We ran r2SCAN meta-GGA on the sodium nickel fluoride NaNiF5 [P2_12_12_1] and found that its B0 is 37 GPa.
When the indium sulfide In4S3 [Pnnm] (temperature: 900, bands: hse06, carriers: holes, doping: 19) is calculated with AMSET without the carriers' screening of phonons (r2SCAN's bands fitted to HSE06's, with spin-orbit coupling), the hole mobility at 900 K (AMSET) is 5 cm²/Vs, the AMSET hole mobility along the second-best axis at 900 K is 5 cm²/Vs, the ratio of POP to total scattering rate for holes in the pristine crystal at T = 900 K is 92 %, the inverse hole lifetime due to polar phonons in the impurity-free crystal at 900 K is 386.7 per ps, the AMSET carrier mobility at a p-type doping level of 10¹⁹ cm⁻³ and T = 900 K is 5 cm²/Vs and the AMSET-predicted p-type electrical conductivity at a carrier density of 10¹⁹ cm⁻³ and T = 900 K is 8 S/cm.
When the cesium strontium hydride CsSrH3 [Pm-3m] is calculated with r2SCAN meta-GGA, the calculated density is 3.23 g/cc, the formation energy ΔEcp relative to the most competing phases is 23 meV/atom and the cohesive energy per atom is 2.38 eV per atom.
When YNa3Si6O15(10-1) [C2/m] is calculated with r2SCAN meta-GGA, the surface energy per unit area is 1.03 J/m2.
When ScZrPd6 intermetallic [P6_3/mmc] is calculated with r2SCAN meta-GGA, the shear elastic modulus is 76 GPa and the modulus of elasticity in tension is 199 GPa.
When the potassium lithium vanadium oxide K2LiVO4 [C2/m] is calculated with HSE06 hybrid DFT, the calculated smallest direct band-gap energy Eg,dir is 5.70 eV.
We ran r2SCAN, without spin-orbit coupling, over all directions on CsSbO5H4 [P-1] and found that its electron band mass is 0.51 m₀.
When Pd19Pt2Au6O30 [Immm] (gap: HSE06) is calculated with r2SCAN, with independent particles, the layer thickness d (OD = 3, λ = 193 nm) is 73 nm, the n_film(193 nm) is 1.96 and the extinction coefficient k of the film at 193 nm is 1.46.